Simulation summary

compound; space group; system; measured; functional; remark; result
Ga₄In₄Sb₃As₅; P3m1; -; -; MACE-MPA-0 (machine-learned potential); without LO-TO splitting; ω_max(Γ) 232 cm^-1
molybdenum nickel silicide (MoNiSi); F-43m; in the MoIrSi lattice; -; PBEsol; -; magnetization M 0.6 μ_B/atom
Ti-Cu compound TiCu; R-3m; -; TiCu (amorphous): density = 6.25 g/cm³; PBEsol; -; "cell parameter a 2.654 Å; length of lattice vector c 13.55 Å; mass per unit volume 6.718 g/cm3; mean nearest-neighbour (NN) spacing 2.654 Å"
mercury selenide (HgSe₂); Pa-3; in the HgS₂ lattice; -; PBE; without LO-TO splitting; ω_max(Γ) 266 cm^-1
Pd-Ni compound PdNi₂; Immm; ferromagnetic order; -; WC; -; magnetization M 0.6 μ_B/atom
LaCoMnSi2; I-4m2; -; -; SevenNet-0 (machine-learned potential); -; bulk elastic modulus 102 GPa
Ru3SiGe4; P3m1; -; -; PBEsol; -; mean atomic volume 17 Å³/atom
Al₂Ga₃As₄P; R3m; -; -; r²SCAN+D4; -; formation energy from the elements -0.5 eV/atom
PbGeCSi; P3m1; ε_biax = -3.6% in the (0001) plane, all other strains zero; -; PW91; doubtful: it includes the strain energy of another functional's geometry; elastic strain energy 67.81 meV per atom
Ti-Sn compound Ti₂Sn; P6₃/mmc; at 10 GPa; Ti2Sn (hP6, P63/mmc) at ambient pressure: a = 4.65 Å; PBEsol; -; "cell parameter a 4.587 Å; length of lattice vector c 5.429 Å; mass per unit volume 7.200 g/cm3; mean nearest-neighbour (NN) spacing 2.670 Å; shortest Ti–neighbor distance in the first coordination shell 2.648 Å; distance from titanium to the furthest atom in its first coordination sphere 2.976 Å"
Ga₂Li₂SeTe₃; Fmm2; -; -; PBEsol; -; mean atomic volume 24 Å³/atom
Re-Ru compound ReRu; P3m1; biaxially strained by +1.5% in the (0001) plane; -; PET-OMat-S (machine-learned potential); -; "elastic strain energy 12.54 meV per atom; average in-plane stress (tensile positive) 8.824 GPa"
RuW7; Im-3m; +1.6% uniaxial strain along [111], other dimensions held; -; GFN1-xTB (tight binding); -; "elastic strain energy 5.967 meV per atom; σ_uniaxial (tensile > 0) 6.664 GPa"
titanium monoaluminide (TiAl); P-6m2; biaxially strained by -2% in the (0001) plane; -; PBEsol; -; mean atomic volume 16 Å³/atom
gadolinium iron gallium carbide (Gd₂Fe₁₅Ga₂C₃); R-3m; -; -; PBE+U; -; formation energy from the elements -0.1 eV/atom
SiPI; P3m1; in the SiAsI lattice; -; rev-vdW-DF2; -; "mean nearest-neighbour (NN) spacing 2.596 Å; mean distance d_avg of the 3 nearest atoms from the P site 2.383 Å"